Simulation summary

Crystal, Space group, System, Method, Result
PtCoO2, "R-3m, #166", at 3 gigapascals, PBEsol, atomic volume 10 Å³/atom
CrRh3, Pm-3m, -, LDA, lowest optical phonon frequency at Γ (imaginary shown as negative) 162.5 cm^-1